Simulation summary

We ran r2SCAN+rVV10 on monoclinic C2H4Ba2F2O6S2 (P21/c, #14) and found that its mean net atomic charge of Ba from Bader analysis is 1.72 e, its mean net atomic charge of H from Bader analysis is 0.10 e, its mean net atomic charge of C from Bader analysis is -0.15 e, its mean net atomic charge of O from Bader analysis is -1.43 e, its mean net atomic charge of S from Bader analysis is 3.36 e and its mean net atomic charge of F from Bader analysis is -0.85 e.